yttrium aluminum oxide Y4Al2O (I4/mmm); r2SCAN; formation energy: -1.13 eV/atom
P212121 BaSiO3(001) covered by P-3m1 Sb2Te(0001); r²SCAN+rVV10 (remark: this method failed a lab check: work of separation); work of interfacial separation: 0.273 J m⁻²
Pd(001) on Ta2O5(110) (B-type pentoxide structure); r²SCAN+rVV10; interfacial distance: 1.96 Å
GaSe/WS2 van der Waals heterostructure; r²SCAN+rVV10; E_b: 14.8 meV/Å^2; interlayer distance: 3.50 Å; interface dipole barrier: -0.0508 eV
film of P-3m1 HfSe2(0001) on I-42d CuGaS2(101); r²SCAN+rVV10 with HSE06 band edges; band offset VBM(HfSe2) − VBM(CuGaS2): 0.0543 eV; band offset CBM(HfSe2) − CBM(CuGaS2): -1.13 eV
LiCo3Ga4 (Im-3m); r2SCAN; density: 8.04 g/cm^3; energy relative to competing phases: 60 meV atom⁻¹; cohesive energy per atom: 3.57 eV/atom; total DOS at the Fermi energy: 0.35 per eV per atom
LaOI/Cu2WS4 van der Waals heterostructure; r²SCAN+rVV10 with HSE06 band edges; band offset CBM(LaOI) − CBM(Cu2WS4): 1.39 eV
LaInO (P4/nmm); r2SCAN; K_0: 57 GPa
P-3m1 BaMg2Bi2(10-11) covered by P212121 Rb2S5(001); r²SCAN+rVV10; work of interfacial separation: 0.390 J m⁻²; minimum distance across the interface d_min: 2.65 Å; potential step due to the interface dipole: -0.665 eV
MgCl2 on SbI3; r²SCAN+rVV10; E_b: 8.39 meV/Å^2; interlayer distance: 3.63 Å; interface dipole barrier: -0.0476 eV
lead aluminate (Ama2); r2SCAN; formation energy: -2.71 eV/atom
Fm-3m Al(110) on Pnma MoO3(100); r²SCAN+rVV10 (remark: this method failed a lab check: work of separation); work of interfacial separation: 2.06 J m⁻²
Pm-3m BaMoO3(100) covered by Pm-3m Ti3InN(100); r²SCAN+rVV10; work of interfacial separation: 5.36 J m⁻²; minimum distance across the interface d_min: 1.96 Å; contact potential difference Φ(Ti3InN) − Φ(BaMoO3): 0.363 eV
Fm-3m Co2MnGe(111) on P-3m1 AgScSe2(0001); r²SCAN+rVV10; minimum distance across the interface d_min: 2.44 Å; potential step due to the interface dipole: 0.613 eV
I-42d CuGaS2(103) on Fm-3m NaH(100); r²SCAN+rVV10; work of interfacial separation: 0.762 J m⁻²; minimum distance across the interface d_min: 1.60 Å; potential step due to the interface dipole: 1.95 eV
I-42m Cu2HgSiTe4(110) covered by P6/mmm AlB2(10-11), fit 3; r²SCAN+rVV10 (remark: this method failed a lab check: work of separation); work of interfacial separation: 1.10 J m⁻²
P63/mmc Ti(0001) on Fddd TiSi2(111), fit 3; r²SCAN+rVV10; work of interfacial separation: 3.84 J m⁻²; minimum distance across the interface d_min: 2.40 Å; contact potential difference Φ(Ti) − Φ(TiSi2): 0.0780 eV
F-43m GaSb(100) covered by Pnma NiSi(111); r²SCAN+rVV10 (remark: this method failed a lab check: work of separation); work of interfacial separation: 1.81 J m⁻²
R-3m AgInO2(01-12) covered by P-3m1 CaI2(0001); r²SCAN+rVV10; work of interfacial separation: 0.284 J m⁻²; minimum distance across the interface d_min: 3.11 Å; potential step due to the interface dipole: -0.346 eV
P-3m1 HfTe2(0001) on P63/mmc Ti3SiC2(0001); r²SCAN+rVV10; work of interfacial separation: 1.81 J m⁻²; minimum distance across the interface d_min: 2.69 Å; contact potential difference Φ(HfTe2) − Φ(Ti3SiC2): 0.117 eV
Fd-3m YIr2(100) covered by Im-3m Li(100), fit 3; r²SCAN+rVV10; work of interfacial separation: 2.60 J m⁻²; minimum distance across the interface d_min: 2.43 Å; contact potential difference Φ(Li) − Φ(YIr2): -1.71 eV
PrPd2Si2 (I4/mmm); r2SCAN (remark: 4f moments left out); net magnetization: 0.00 μB per atom
P42/mnm TiO2(101) covered by Pm-3m ErMg(111), fit 2; r²SCAN+rVV10 (remark: this method failed a lab check: work of separation); work of interfacial separation: 2.67 J m⁻²
Pnma Ca2Si(100) covered by I4/mmm Mn2Au(001); r²SCAN+rVV10; minimum distance across the interface d_min: 2.69 Å; potential step due to the interface dipole: 2.43 eV